Computed values

| formula | system | functional | remark | result |
|---|---|---|---|---|
| Si/Ti-terminated (131) surface of C54-structured TiSi$_{2}$ containing one P-on-Si point defect at a depth of 0.5 Å | unit cell with a < b < c | RPBE on rescaled rev-vdW-DF2 geometries | the same calculation in rev-vdW-DF2 missed its lab check on pure metals | E$_{form}$(P_Si) with respect to PH$_{3}$(g) − 3/2 H$_{2}$(g) and solid Si -0.41 eV; energy of segregation from the corresponding site 4.6 Å deep to this site (negative if favorable) -0.16 eV |
| Pca2_1 ZrO$_{2}$:Si with 3.12% Si on the cation sublattice and 3.12% uncompensated O vacancies on the O sublattice | stress-free, one Zr$_{31}$SiO$_{62}$ SQS, monodomain, 1 = long axis, 3 = polarization direction with fluorite as the nonpolar reference | r2SCAN+rVV10 | not checked against measurements | piezoelectric constant e$_{33}$ -2.01 C/m2; piezoelectric constant e$_{31}$ -1.37 C/m2; piezoelectric constant e$_{32}$ -1.51 C/m2; piezoelectric constant e$_{15}$ -0.19 C/m2; piezoelectric constant e$_{24}$ 0.87 C/m2 |
| amorphous ternary oxide containing indium and zinc in a mole ratio of 1 to 2 | Zn atom (bonded to 4 O; 3.65 Å from the defect) at an O vacancy holding one H (charge +1; as H on metal; the missing O was bonded to 3 In and 1 Zn; nearest metals Zn at 2.1 Å, In at 2.1 Å, In at 2.6 Å, In at 3.1 Å and In at 3.2 Å) | LAK on r2SCAN geometries | such values missed their lab check; a learned potential made the glass | ⁶⁷Zn NQCC (C_Q) 19.5 MHz |
| gaseous MoO(acac)2 | name: bis(acetylacetonato)oxomolybdenum | r2SCAN-D4//ωB97X-D3(BJ) | not checked against measurements | VIE 5.39 eV; adiabatic ionization energy (AIE) 5.08 eV; vertical electron affinity 0.64 eV |